ordered Sn$_{0.2}$Si$_{0.1}$Ge$_{0.7}$ (Cm, no. 8) by revTPSS → N(E) within ~0.4 eV of E$_{F}$ 0.055 states/eV per atom